Formula	System	Theory	Remark	Result
Ge(111) surface with each topmost Ge atom bonded to one H atom	etch step (*Ge)SiCl3 → *GeCl + SiCl2(g) (SiCl2 leaving), 1.25 nm² cell	r²SCAN+rVV10	-	change in the cell's outward dipole (after the step, with any gaseous product gone, from the surface before the step) -0.02 e Å
dimerized Si0.5Ge0.5(100)-(2×1) with all dimer atoms singly capped by chlorine	etch step (*Ge)GeCl3 + *Si-Cl → *Ge-*Si + GeCl4(g), where the two that stay were already bonded before the step (GeCl4 leaving, with a neighbour's Cl; once the site has reacted with 2 HCl), at the Ge that starts bonded to Cl at 2.15, Cl at 2.15, Cl at 2.16 and Ge at 2.49 Å, whose 2.49 Å bond breaks, 1.22 nm² cell	r²SCAN+rVV10	includes the strain of a crowded layer; one random arrangement of the alloy	change in the cell's outward dipole (at the transition state, from the surface before the step) 0.44 e Å; Hirshfeld charge of the reacting Si atom (at the transition state) 0.06 e; Hirshfeld charge of the reacting Cl atom (at the transition state) 0.03 e
Si(100)-(2×1), with one H on each dimer atom	reaction Si-H* + Zr(NEtMe)4 → Si-NEtMe* + ZrH(NEtMe)3 (ligand's swap with surface hydrogen), 1.18 nm² cell	r²SCAN+rVV10	-	change in the cell's outward dipole (after the step, with any gaseous product gone, from the surface before the step) 0.22 e Å
amorphous SiO2 surface with 1.4 free OH/nm²	etch step (*O)2Si(OH)2 + H2O(g) → (*O)Si(OH)3 + *OH (H2O breaking the Si-O back bond, with a neighbouring group of the surface as the proton's relay; once the site has reacted with 1 H2O), at the Si that starts bonded to O at 1.61, O at 1.63, O at 1.63 and O at 1.64 Å, whose 1.63 Å bond breaks, 1.45 nm² cell	r²SCAN+rVV10	one patch of a glass that a learned potential made; one site of one small amorphous model; other bonds change too; the surface is metastable, as it has a lower form	change in the cell's outward dipole (with the products adsorbed, from the surface before the step) -0.20 e Å